Calculated properties

| Crystal | Space group | Case | Method | Remark | Isotropic ¹⁷O hyperfine coupling a [MHz] | Axial ¹⁷O hyperfine coupling b (A∥ = a + 2b) [MHz] | Quadrupole coupling eQVzz/h of ¹⁷O [MHz] | Net spin on the atom (in its Voronoi cell) [electrons] |
|---|---|---|---|---|---|---|---|---|
| α-quartz SiO2 | P3221 | vacancy of O next to a vacancy of Si, charge -1, spin 1/2, about C1 symmetry, nucleus: O with 1 Si at 1.60 Å, 2.43 Å from the atom with the most spin | PBEsol on HSE06 geometries | - | -58.6 | -67.4 | -6.92 | 0.458 |
| baddeleyite-type HfO2 | - | interstitial F complexed with interstitial H, charge -1, spin 1/2, about C1 symmetry, nucleus: O with 4 Hf at 2.14 to 2.27 Å, 2.15 Å from the atom with the most spin | DD-PBE0 on HSE06 geometries | this charge is never the stable one | -1.69 | -6.58 | 0.33 | 0.080 |